Task: estimate the PET-MAD-S 1.6 (machine-learned potential) result for Ti₄AlCN₂ (P6₃/mmc).
Answer: G_VRH 145.6 GPa, Hill-averaged Young's modulus 344.8 GPa, elastic tensor component C11 361.4 GPa, elastic tensor component C12 78.08 GPa, elastic tensor component C13 100.6 GPa and elastic tensor component C33 357.9 GPa